Computed values

We ran r²SCAN on an O atom (bonded to 1 In, 1 Ga and 1 Zn; 3.53 Å from the defect) at an O vacancy (charge 0; the missing O was bonded to 1 Ga and 2 Zn; nearest metals Zn at 1.8 Å, Zn at 2.4 Å, Ga at 3.5 Å, Zn at 3.6 Å and Zn at 3.6 Å) in amorphous InGaZnO4 (a-InGaZnO4) (remark: such values missed their lab check; a learned potential made the glass; it may ionize in a larger cell; includes a lasting rearrangement of the glass) and found that its NQCC C_Q for ¹⁷O is 5.04 MHz and its EFG asymmetry parameter η is 0.38.
We ran r²SCAN on an O atom (bonded to 2 Ga and 2 Zn at 1.89 to 2.15 Å) in amorphous GaZnO_x (Ga/Zn = 2/1) (no defects, quench #2) (remark: such values missed their lab check; a learned potential made the glass) and found that its NQCC C_Q for ¹⁷O is -3.06 MHz and its EFG asymmetry parameter η is 0.66.